First-principles data

According to vdW-DF2, a (11-20) slab of Ba-La-Co compound BaLa2Co in R-3m, rhombohedral (film 4.0 angstroms in thickness) (remark: doubtful: it includes the strain energy of another functional's geometry) has a surface energy of 0.60 J/m^2.

At the r²SCAN level, a (100) slab of Ti-W-Cu compound TiWCu in P4/nmm, tetragonal (film 7.8 angstroms in thickness) shows a surface energy of 2.94 J/m^2.

At the r²SCAN level, a (001) slab of Ca-Ni-Ga compound Ca2Ni2Ga3 in C2/m, monoclinic (film 12.3 angstroms in thickness) shows a surface energy of 1.13 J/m^2.

According to HISS+SOC, the (001) marcasite-type platinum dibismuthide surface (film 10.4 angstroms in thickness) (remark: doubtful: it includes the strain energy of another functional's geometry) has a surface energy of 0.83 J/m^2.

At the GGA-PBEsol level, a (001) slab of Mg-Au-Zn compound MgAu6Zn5 in Immm, orthorhombic (film 13.1 angstroms in thickness) shows a surface energy of 1.02 J/m^2.

At the mBEEF level, the (100) Hg4 Mg1 S1 Te4 surface in Imm2, orthorhombic (film 9.1 angstroms in thickness) (remark: doubtful: it includes the strain energy of another functional's geometry) shows a surface energy of 0.18 J/m^2.

According to GGA-PBEsol, the (010) surface of Ta2Nb3Ru in Cmmm (13.6 Å film) has a surface energy of 2.58 J/m^2.

At the HISS level, the (11-20) V2CSn MAX phase surface (film 4.6 angstroms in thickness) (remark: doubtful: it includes the strain energy of another functional's geometry) shows a surface energy of 2.07 J/m^2.

According to optB88-vdW, a (111) slab of yttrium indium carbide (Y6In2C) in Fm-3m, cubic (film 16.8 angstroms in thickness) (remark: doubtful: it includes the strain energy of another functional's geometry) has a surface energy of 1.09 J/m^2.

At the HSE06 level, the (001) surface of Zr5Ni2 in C2/c (9.3 Å film) (remark: doubtful: it includes the strain energy of another functional's geometry) shows a surface energy of 1.72 J/m^2.

According to HSE06, the (100) ordered In0.5Ga0.5As surface in P-4m2, tetragonal (film 18.7 angstroms in thickness) has a surface energy of 0.57 J/m^2.

At the MACE-MPA-0 (machine-learned potential) level, the (110) surface of Ca2Ru3O8 in C2/m (5.0 Å film) shows a surface energy of 0.97 J/m^2.

According to BLYP, a (100) slab of Sr-Ca-Ga compound SrCa2Ga2 in P4/mbm, tetragonal (film 12.3 angstroms in thickness) (remark: doubtful: it includes the strain energy of another functional's geometry) has a surface energy of 0.60 J/m^2.

At the r²SCAN level, a (101) slab of Y-Ga compound YGa6 in P4/nbm, tetragonal (film 11.6 angstroms in thickness) shows a surface energy of 0.90 J/m^2.

According to GGA-PBEsol, a (100) slab of tantalum vanadium carbide (Ta3V2C5) in C2/m, monoclinic (film 8.9 angstroms in thickness) has a surface energy of 3.56 J/m^2.

According to LDA, a (10-10) slab of Zr-Co-Pd-Al compound Zr3Co2PdAl3 in P-62m, hexagonal (film 6.0 angstroms in thickness) (remark: doubtful: it includes the strain energy of another functional's geometry) has a surface energy of 2.37 J/m^2.

According to r²SCAN+rVV10, a (110) slab of Mg-Sc-In compound MgSc3In2 in P4/mmm, tetragonal (film 7.5 angstroms in thickness) has a surface energy of 1.29 J/m^2.

At the MACE-MPA-0 (machine-learned potential) level, the (001) manganese(II) hexafluorotitanate surface in Fm-3m, cubic (film 7.9 angstroms in thickness) shows a surface energy of 0.32 J/m^2.

According to r²SCAN, a (100) slab of Ti-Co compound Ti4Co in I4/m, tetragonal (film 3.5 angstroms in thickness) has a surface energy of 2.22 J/m^2.

According to GGA-PBEsol, the (11-20) surface of LaAg2Zn in R-3m (6.9 Å film) has a surface energy of 1.03 J/m^2.

At the GGA-PBEsol level, the (001) surface of Pb8Te in I4/mmm (10.0 Å film) shows a surface energy of 0.37 J/m^2.

According to SevenNet-l3i5 (machine-learned potential), the (001) Ag2 F8 Sb1 surface in C2/m, monoclinic (film 8.8 angstroms in thickness) has a surface energy of 0.06 J/m^2.

According to LDA, a (010) slab of niobium cobalt boride (NbCoB2) in Pnma, orthorhombic (film 7.9 angstroms in thickness) (remark: doubtful: it includes the strain energy of another functional's geometry) has a surface energy of 3.89 J/m^2.

According to GGA-PBEsol, a (100) slab of Fe-Pt-Ni compound Fe3Pt2Ni in C2/m, monoclinic (film 12.8 angstroms in thickness) has a surface energy of 1.77 J/m^2.

At the MACE-MPA-0 (machine-learned potential) level, a (010) slab of Pt-Ni-Zn compound PtNiZn3 in C2/c, monoclinic (film 13.6 angstroms in thickness) shows a surface energy of 0.90 J/m^2.

According to PBEsol+D3(BJ), the (110) surface of ZnGaBi in F-43m (18.6 Å film) (remark: doubtful: it includes the strain energy of another functional's geometry) has a surface energy of 0.89 J/m^2.

According to MACE-MPA-0 (machine-learned potential), the (010) ordered Zr0.5Ti1.5N surface in Amm2, orthorhombic (film 10.4 angstroms in thickness) has a surface energy of 1.99 J/m^2.

According to HSE06, a (11-20) slab of Mg-Pt-Ga compound MgPt2Ga in P6_3/mmc, hexagonal (film 10.6 angstroms in thickness) (remark: doubtful: it includes the strain energy of another functional's geometry) has a surface energy of 1.32 J/m^2.

According to r²SCAN, a (11-20) slab of Ru-Ni-Cu compound RuNi3Cu2 in P3m1, trigonal (film 5.1 angstroms in thickness) (remark: doubtful) has a surface energy of 2.28 J/m^2.

At the r²SCAN level, the (110) N1 O1 Sc2 surface in C2/c, monoclinic (film 9.5 angstroms in thickness) shows a surface energy of 1.88 J/m^2.

At the HSE06 level, the (100) surface of Zr4NiGa in I422 (6.7 Å film) (remark: doubtful: it includes the strain energy of another functional's geometry) shows a surface energy of 1.88 J/m^2.

At the MACE-MPA-0+D3(BJ) (machine-learned potential) level, a (010) slab of titanium vanadium oxide (TiVO4) in P2_1/m, monoclinic (film 3.7 angstroms in thickness) shows a surface energy of 0.48 J/m^2.